Calculated properties

- Al₂SnSe₄ [I4/m]: r2SCAN+rVV10 electron eff. mass (ab plane) 0.71 mₑ, me*[001] 0.31 mₑ